Q: What does r²SCAN give for Mg at the [1-100](11-23) STGB in hcp Ru (tilt axis [1-100], boundary plane (11-23)) (solute swapped for a Ru atom 3.1 Å from the plane of the boundary, one per 0.83 nm² of boundary area) (remark: this method missed its lab check)?
A: The energy of the segregated solute minus that of the solute on a substitutional site in bulk Ru is -0.29 eV.

Task: estimate the PBEsol result for Pt at the coincidence interface of Ru(0001) with O-terminated α-quartz SiO2(0001) (one solute atom per 0.82 nm², matched at 13:4 surface cells, rotated by 13.9°, SiO2 strained by -0.9% and -0.9%) (remark: not checked against measurements; an idealized interface, with no sites tried inside the SiO2).
Answer: energy change on moving the solute from a substitutional site in bulk Ru to the most stable segregation site -0.24 eV